Simulation summary

| Formula | Symmetry | Case | Functional | Result |
|---|---|---|---|---|
| C2N2S | Cmce | on the lattice of C2N2Se | rVV10 | hole conductivity effective mass (directional harmonic mean) 2.145 mₑ |
| Zn₃Pt₂Ga₄ | C2/m, monoclinic | - | optB88-vdW | N(E) within ~0.2 eV of EF 0.301 states/eV per atom |
| Y4Au3Sb | I4/mmm | - | DFT (PBEsol) | ΔEf -0.87 eV atom⁻¹ |
| Pb₄SSe₂Te | R3m, rhombohedral | ordered R3m structure with 10% unlike-atom pairs | DFT (PBEsol) | mean atomic volume 28.9 Å3/atom |